Calculated properties

rev-vdW-DF2 + harmonic transition-state theory predicts that outward diffusion of B at the Ni-terminated δ-Ni2Si(100) surface (axes b < a < c, 1.9 B atoms/nm², from its most stable site up to 2.15 Å deep to that on the surface) (remark: not checked against measurements) has a log10 of the rate constant in s⁻¹ (200 °C) of -0.6, a log10 of the rate constant in s⁻¹ (300 °C) of 1.8 and a log10 of the rate constant in s⁻¹ (400 °C) of 3.4.
HISS gives V_O near the a-HfO2/a-In2O3 interface (site in the amorphous HfO2 film, 5.4 Å off interface 1, CN = 2 (Hf)) (remark: one site in one model; one charge is only metastable; the same calculation in HSE06 missed its lab check) a transition level above valence band of amorphous In2O3 (+1/0) of 3.48 eV.